strontium sulphate [I41/amd, tetragonal] by HSE -> E_f -2.29 eV per atom [experiment: SrSO4 (celestite, Pnma): formation enthalpy = -2.5102 eV/atom (298 K)]